Crystal & System & Method & Remark & Total energy difference with respect to the Pca2_1 ferroelectric film [meV per formula unit] \\
\hline
tetragonal (P42/nmc) Hf0.5Zr0.5O2 with Gd on 12.5% of the cation sites and compensating vacancies on 3.12% of the O sites & clamped to the polar phase's (111) plane at 0% biaxial strain, in its own lowest orientation, one quasi-random Hf14Zr14Gd4O62 cell & r²SCAN+rVV10 & this method missed its lab check; the tetragonal cell is distorted, and is tetragonal only on average; nearer to cubic than to tetragonal & -22.3 \\
Ce-substituted HfO$_{2}$ (monoclinic, P21/c) with a Ce cation fraction of 12.5% & lattice-matched to the polar phase's (111) plane under 0% biaxial strain, own minimum-energy orientation, cation disorder from a single Hf$_{28}$Ce$_{4}$O$_{64}$ SQS & r2SCAN & not checked against measurements; the monoclinic phase is strongly distorted & 25.7 \\
tetragonal (P42/nmc) Hf0.5Zr0.5O2 with Sr on 3.12% of the cation sites and compensating vacancies on 1.56% of the O sites & clamped to the polar phase's (001) plane at 0% biaxial strain, in its own lowest orientation, one quasi-random Zr16Hf15SrO63 cell & LDA & the same calculation in r2SCAN+rVV10 missed its lab check; the tetragonal cell is distorted, and is tetragonal only on average & 33.2 \\
antipolar orthorhombic Pbca ZrO$_{2}$ with 1.56% uncompensated O vacancies on the O sites & lattice-matched to the (001) plane of the polar phase at -2% biaxial strain, in its own lowest-energy orientation, Zr$_{32}$O$_{63}$ supercell & LDA & not checked against measurements & -43.0 \\
vacancy-compensated La-doped Pca2₁ ZrO$_{2}$, La on 6.25% of cation sites and vacancies on 1.56% of O sites & lattice-matched to the polar phase's (111) plane under 0% biaxial strain, own minimum-energy orientation, cation disorder from a single Zr$_{30}$La$_{2}$O$_{63}$ SQS & LDA & not checked against measurements & 0.0 \\
HfO$_{2}$ (Pbcn, SG 60) with beryllium at 3.12% of cation sites, charge neutrality being kept by oxygen vacancies at 1.56% of oxygen sites & lattice-matched to the polar phase's (001) plane under 0% biaxial strain, own minimum-energy orientation, cation disorder from a single Hf$_{31}$BeO$_{63}$ SQS & r²SCAN+rVV10 & not checked against measurements & 83.7 \\
polar orthorhombic (Pca21) Hf0.5Zr0.5O2 with Ce on 12.5% of the cation sites & clamped to the polar phase's (001) plane at +2% biaxial strain, in its own lowest orientation, one quasi-random Hf14Zr14Ce4O64 cell & HSE06 on r²SCAN+rVV10 geometries & not checked against measurements & -12.3 \\
Ce-substituted ZrO$_{2}$ with the tetragonal P42/nmc structure and an Ce cation fraction of 12.5% & lattice-matched to the polar phase's (001) plane under -2% biaxial strain, own minimum-energy orientation, cation disorder from a single Zr$_{28}$Ce$_{4}$O$_{64}$ SQS & PBEsol & the same calculation in r2SCAN+rVV10 missed its lab check & -12.0 \\
La,Ta-codoped polar orthorhombic ZrO$_{2}$ (Pca2₁) with 6.25% La and 6.25% Ta on the cation sites & lattice-matched to the polar phase's (001) plane under +2% biaxial strain, own minimum-energy orientation, cation disorder from a single Zr$_{28}$La$_{2}$Ta$_{2}$O$_{64}$ SQS & r²SCAN+rVV10 & not checked against measurements & -9.8 \\
Al+Nb co-substituted HfO$_{2}$ with the tetragonal P42/nmc structure (cation-site fractions: 6.25% Al, 6.25% Nb) & lattice-matched to the polar phase's (001) plane under 0% biaxial strain, own minimum-energy orientation, cation disorder from a single Hf$_{28}$Al$_{2}$Nb$_{2}$O$_{64}$ SQS & PBEsol & the same calculation in r2SCAN+rVV10 missed its lab check; the tetragonal cell is distorted, and is tetragonal only on average & 29.9 \\
Ti-substituted HfO$_{2}$ with the tetragonal P42/nmc structure and an Ti cation fraction of 12.5% & lattice-matched to the polar phase's (111) plane under -2% biaxial strain, own minimum-energy orientation, cation disorder from a single Hf$_{28}$Ti$_{4}$O$_{64}$ SQS & HSE06 on r²SCAN+rVV10 geometries & the same calculation in r2SCAN+rVV10 missed its lab check; the tetragonal cell is distorted, and is tetragonal only on average & -12.2 \\
monoclinic (P21/c) HfO2 with Sc on 6.25% of the cation sites and compensating vacancies on 1.56% of the O sites & clamped to the polar phase's (111) plane at +3% biaxial strain, in its own lowest orientation, one quasi-random Hf30Sc2O63 cell & r²SCAN+rVV10 & not checked against measurements & -49.5 \\